Task: estimate the DFT (r2SCAN) result for B$_{13}$C$_{2}$Li in Imma (absolute temperature 600 K).
Answer: median mean free path of heat-carrying phonons 13 nm, median phonon group velocity (heat-carrying modes) 7.6 km s⁻¹ and median heat-carrier lifetime 1.7 ps

Task: estimate the DFT (r2SCAN) result for IrSeSi in P2$_{1}$/c (absolute temperature 300 K).
Answer: 50% quantile of the κ$_{L}$-weighted phonon frequency distribution for a 100 nm grain size 86 1/cm and 90% quantile of the κ$_{L}$-weighted phonon frequency distribution for a 100 nm grain size 151 1/cm

Q: What does r²SCAN+rVV10 give for Ba$_{2}$CaSrTe$_{4}$ in P2/m (absolute temperature 300 K)?
A: The 3rd-order/2nd-order force ratio in percent for thermal displacements with classical statistics is 20, the percent 4-phonon contribution to τ⁻¹ of heat-carrying phonons is 11 and the coherences' conductivity κ$_{C}$ as a percentage of total lattice thermal conductivity is 3.

Task: estimate the HSE06 with spin–orbit coupling result for electrons in the conduction band of Br$_{12}$CoSc$_{7}$ in R$\bar{3}$ (remark: The electrons are so heavy that they may hop rather than move in bands, which the calculation assumes).
Answer: maximum power factor divided by relaxation time at 300 K 4.6 ×10¹⁰ W/(m K² s), maximum power factor divided by relaxation time at 600 K 3.8 ×10¹⁰ W/(m K² s) and maximum power factor divided by relaxation time at 900 K 3.1 ×10¹⁰ W/(m K² s)

Q: What does DFT (r2SCAN) give for AgOTeY in P4/nmm?
A: The mean longitudinal optical phonon energy is 31 meV.

Task: estimate the DFT (PBEsol) result for As$_{2}$BaCr$_{2}$ in I4/mmm.
Answer: plasma frequency per spin channel 2.1 eV, N(E$_{F}$) per spin 0.35 per eV per atom, spin-resolved e–ph coupling parameter, either spin 0.53 and λ$_{tr}$ (each spin) 0.52

Q: What does DFT (r2SCAN) give for GeRu$_{2}$Zr in Fm$\bar{3}$m (remark: may be too low, without LO-TO splitting)?
A: The phonon cutoff frequency is 306 1/cm.

Q: What does r²SCAN+rVV10 and r²SCAN give for Ag2InAlSe4 in I-4?
A: The Raman shift of the strongest line is 171 1/cm, the area percentage of the strongest Raman peak is 64, the scattering efficiency of the strongest Raman-active phonon is 5600 ×10⁻⁹ per cm per sr, the Raman scattering efficiency dS/dΩ summed over all modes is 8800 ×10⁻⁹ per cm per sr and the average high-frequency dielectric constant ε$_{∞}$ is 6.98.